Q: What does DFT-r2SCAN give for monoclinic ordered CaCd1.5Zn0.5O3 (C2)?
A: The electron effective mass is 0.35 electron masses.

Task: estimate the WC result for trigonal CoCs2FS2 (P-3m1).
Answer: electron effective mass 1.00 electron masses

Q: What does DFT-PBEsol give for monoclinic AgCuSc2Se4 (Cm)?
A: The electron effective mass is 0.77 electron masses.

Task: estimate the DFT-PBEsol result for rhombohedral Ca3Nb2O8 (R-3m).
Answer: electron effective mass 0.46 electron masses

Q: What does DFT (LDA) give for trigonal Cd3S2Se4Zn3 (P3m1)?
A: The electron effective mass is 0.08 electron masses.

Task: estimate the TASK result for hexagonal GeKSb (P63mc).
Answer: electron effective mass 0.11 electron masses

Task: estimate the DFT-r2SCAN result for monoclinic CaO6Sr5 (C2/m) (remark: doubtful).
Answer: electron effective mass 0.52 electron masses

Task: estimate the DFT-r2SCAN result for orthorhombic Al2STe2 (Imm2) (remark: doubtful).
Answer: electron effective mass 0.36 electron masses

Task: estimate the r2SCAN-L result for trigonal BaBiHMg (P3m1).
Answer: electron effective mass 0.26 electron masses

Q: What does DFT-HSE06 give for orthorhombic BaSSeSn (Pmm2)?
A: The electron effective mass is 0.44 electron masses.

Q: What does DFT-r2SCAN give for monoclinic ordered In0.5Ga0.25Al0.25Sb0.5As0.25P0.25 (Cm)?
A: The electron effective mass is 0.06 electron masses.

Q: What does DFT-r2SCAN give for orthorhombic ordered PbS0.125Se0.75Te0.125 (Cmmm) (remark: doubtful)?
A: The electron effective mass is 0.15 electron masses.

Task: estimate the mBEEF result for LiBaOH (P4/nmm).
Answer: electron effective mass 0.52 electron masses

Q: What does mBEEF give for tetragonal ordered Cs0.5K0.5LiSe (P4mm)?
A: The electron effective mass is 0.37 electron masses.

Q: What does DFT-PBEsol give for cubic CsRbTe (F-43m)?
A: The electron effective mass is 0.31 electron masses.

Q: What does M11-L give for CsKH2I4 (I422)?
A: The electron effective mass is 0.46 electron masses.

Q: What does r2SCAN+D3(BJ) give for monoclinic O4ScTa (C2/m)?
A: The electron effective mass is 0.94 electron masses.

Q: What does EV93 give for rhombohedral AlN4Sc2Y (R3m)?
A: The electron effective mass is 0.29 electron masses.

Task: estimate the DFT-r2SCAN result for tetragonal ordered YAl0.5Ga0.5O2S (I4mm).
Answer: electron effective mass 0.33 electron masses

Task: estimate the DFT-r2SCAN result for orthorhombic ordered NaBeAs0.75P0.25 (Imm2) (remark: doubtful).
Answer: electron effective mass 0.56 electron masses

Task: estimate the DFT-r2SCAN result for tetragonal K2O4SiSr (I-42m).
Answer: electron effective mass 0.49 electron masses

Task: estimate the DFT-PBEsol result for rhombohedral FMgNSr (R3m).
Answer: electron effective mass 0.33 electron masses

Task: estimate the DFT-r2SCAN result for tetragonal ordered Mo0.25W0.75O3 (P4).
Answer: electron effective mass 0.28 electron masses

Task: estimate the DFT-r2SCAN result for tetragonal AsHgLaO (P4/nmm).
Answer: electron effective mass 0.22 electron masses